formula  system  functional  remark  transition level above valence band of amorphous In2O3 (0/-2) [eV]
interstitial O near the a-HfO2/a-In2O3 interface  at a depth of 3.0 Å in amorphous HfO2 from interface 2, bonded to 3 Hf + 1 O for q = 0 and to 3 Hf for q = -2  TASK  one site in one model; the same calculation in HSE06 missed its lab check  1.11